SnSi3 in R3m, (11-20) surface, 12.2-Å-thick slab passivated with hydrogen
functional: DFT-r2SCAN
ionization potential: 4.68 eV

HfTiO4 in Pmn21, (100) surface, 7.8 Å thick layer
functional: DFT-PBE
computed band gap: 3.92 eV
experimental value: HfTiO4 (orthorhombic, Pbcn): optical gap 3.42 eV (film, annealed, indirect allowed transition, XPS Hf:Ti 0.38:0.62, optical absorption)

CuAuSn, (001)-oriented film, t_film ≈ 13 Å, surface ∥ parent {001}_tet
functional: DFT-r2SCAN
density of states within about 0.2 eV of the Fermi level: 0.388 states/eV per atom

InGa3TeSe3 in P3m1, As at the Te position (As_Te), sublattice concentration 1/4
functional: PBE+D3(BJ)
lattice constant a: 3.850 Å
lattice constant c: 16.49 Å
mean distance from the doped site to its 3 nearest neighbours: 2.626 Å
change in volume per atom: -2.085 %

zinc blende GaAs in F-43m
functional: PET-MAD-S 1.6 (machine-learned potential)
bulk modulus: 63 GPa
experimental value: bulk modulus 75.5 GPa (300 K, adiabatic)

Cs2Y2Cd2TeSe5 in Amm2
functional: PET-OMat-S+D3(BJ) (machine-learned potential)
shear modulus (Hill average): 8.27 GPa
Young's modulus (Hill average): 22.16 GPa
highest zone-centre vibration of the computed cell: 210.9 cm⁻¹
energy of mixing from CsYCdSe3 and CsYCdTe3 in the Cmcm structure: 13.35 meV/atom
Poisson's ratio (Hill average): 0.340
longitudinal speed of sound in a polycrystal: 2.585 km/s

NbWS2Se2 in P-6m2
functional: PBE+D3(BJ)
remark: doubtful
density of states within about 0.4 eV of the Fermi level: 0.391 states/eV per atom

C15 CaAl2 in Fd-3m, Ge at the Al position (Ge_Al), sublattice concentration 1/16
functional: DFT-PBEsol
density of states within about 0.4 eV of the Fermi level: 0.481 states/eV per atom

W2Ta in P-3m1
functional: LDA (VWN)
density of states within about 0.2 eV of the Fermi level: 0.443 states/eV per atom
mean Fermi velocity: 7.424 10⁵ m/s

Zn4Te3Se in Amm2
functional: Stillinger-Weber (force field)
shear modulus (Hill average): 26.10 GPa
Young's modulus (Hill average): 69.12 GPa
highest zone-centre vibration of the computed cell: 303.9 cm⁻¹
Poisson's ratio (Hill average): 0.324
longitudinal speed of sound in a polycrystal: 4.237 km/s
transverse speed of sound in a polycrystal: 2.162 km/s

Si6GeCSn4 in C2
functional: DFT-r2SCAN
remark: doubtful: it includes the strain energy of another functional's geometry
energy of formation: 0.30 eV per atom

CdBiO2Cl in P21/m, 2D sheet, 1 monolayer
functional: PBE+D3(BJ)
mean distance to the nearest neighbour: 2.233 Å
height between the outermost atoms: 6.057 Å
lattice constant a: 4.262 Å
lattice constant b: 7.522 Å